DFT results

the reaction Mo((CH3)3CN)2(N(CH3)2)N* → Mo((CH3)3CN)2N* + N(CH3)2* on Mo/N-terminated β-Mo2N(001); r2SCAN+rVV10//rev-vdW-DF2 (remark: the same calculation in rev-vdW-DF2 missed its lab check; the program warned about an electronic state); activation energy (E$_a$) relative to the adsorbed reactant state: 0.77 eV
Hf–N bond scission in Hf(OH)$_3$-NH$_2$ (oxidized Hf nitride surface cluster) by aqueous H$_2$O$_2$ with retention of the O–O bond, 3 further explicit waters, etchant at 1 mol/L, a path on which the metal first binds the new group; LC-ωPBE-D3(BJ)/SMD//B3LYP-D4 (remark: this method missed its lab check; includes the metal's uptake of water; the metal may hold too few waters); ΔG(separated reactants → Int3, 25 °C) with the bond unbroken and a new metal-bound group other than H₂O: -135.1 kJ/mol; relative Gibbs energy of TS4 (Hf-N bond breaking, 25 °C, separated reactants set to zero): -81.6 kJ/mol; G$_{rel}$ of the product complex (25 °C, reference: infinitely separated reactants): -118.2 kJ/mol
clean RuAl(110) surface, C atom (in CH3; bonded to 3 H, and to Al and 2 Ru of the surface; one of 2 alike) of reacted InMe3 (split into CH3In (on Al and Ru) and 2 × CH3 (on Al and Ru)), coverage 1.00 per nm²; r2SCAN on r2SCAN+rVV10 geometries (remark: other products may be lower); net Bader charge of the carbon atom in the ground state: -0.64 e; C Bader charge (core-hole state, incl. hole charge): -1.30 e; Bader electrons gained by the adsorbate upon core-hole creation (overestimates the charge transfer): 0.64
glassy InGaZnO$_4$, O atom (bonded to 1 In, 1 Ga and 2 Zn; 3.76 Å from the defect) at an O vacancy holding two H (charge +2; as one H on metal and a hydroxyl; the missing O was bonded to 2 In, 1 Ga and 1 Zn; nearest metals In at 2.0 Å, Zn at 2.1 Å, Ga at 2.3 Å, In at 2.8 Å and Zn at 3.2 Å); r2SCAN (remark: such values missed their lab check; a learned potential made the glass); C_Q(¹⁷O): -2.87 MHz; η (EFG): 0.75
amorphous multicomponent oxide with In, Ga and Zn cations in a mole ratio of 4:2:3, O atom (bonded to 1 In, 1 Ga and 1 Zn at 1.85 to 2.19 Å), defect-free, quenched sample 3; r2SCAN (remark: such values missed their lab check; a learned potential made the glass); C_Q(¹⁷O): 5.64 MHz; η (EFG): 0.20
wurtzite BeO (P63mc), P on O's site, charge -1, no free-carrier scattering, 1e20 defects/cm³; r2SCAN + T-matrix and Boltzmann transport (remark: this method missed its lab check on dopants that give free carriers; the defect's scattering is probably a little low; the change in the bonds probably reaches beyond the atoms calculated); average defect scattering rate of 3 THz phonons from the force-constant difference alone: 0.63 ns⁻¹; average defect scattering rate of 4 THz phonons from the force-constant difference alone: 2.3 ns⁻¹; average defect scattering rate of 6 THz phonons from the force-constant difference alone: 16 ns⁻¹; average defect scattering rate of 8 THz phonons from the force-constant difference alone: 93 ns⁻¹; average defect scattering rate of 12 THz phonons from the force-constant difference alone: 110 ns⁻¹; average defect scattering rate of 16 THz phonons from the force-constant difference alone: 100 ns⁻¹
diamond cubic Si (Fd-3m), O in an interstitial position; r2SCAN with HSE06 band edges (remark: a further charge may be stable; a lower state may be missing); stable dopant charge state q (the only one): 0.00 e
F atom elimination from SnFI$_2$ upon gas-phase electron capture to leave the SnI$_2$⁻ anion; r2SCAN-D4//ωB97X-D3(BJ) (remark: not checked against measurements); reaction threshold energy from thermochemistry at 0 K: 1.38 eV